Calculated properties

| Formula | System | Method | Remark | Result |
|---|---|---|---|---|
| the reaction Sc(cyclo[C(CH2)CHCHCHCH])(MeCp)* → Sc(MeCp)* + cyclo[C(CH2)CHCHCHCH]* on Sc/Si-terminated ScSi(010) (axes c < a < b) | - | r2SCAN+rVV10//rev-vdW-DF2 | this method puts whole depositions too far uphill | ΔEr (each adsorbed species calculated separately) 0.76 eV |
| dimerized Si₀.₅Ge₀.₅(100)-(2×1) with all dimer atoms singly capped by chlorine | etch step (*Si)GeCl3 → *SiCl + GeCl2(g) (GeCl2 leaving; once the site has reacted with 2 HCl), Ge site with initial bond lengths Ge–Cl 2.15, 2.15, 2.15 Å and Ge–Si 2.43 Å, 2.15 and 2.43 Å bonds cleaved, 1.22 nm² cell | rev-vdW-DF2//r2SCAN+rVV10 | not checked against measurements; includes the strain of a crowded layer; may include the relief of strain in an etched pit; one random arrangement of the alloy | ΔEr with products still adsorbed -0.33 eV |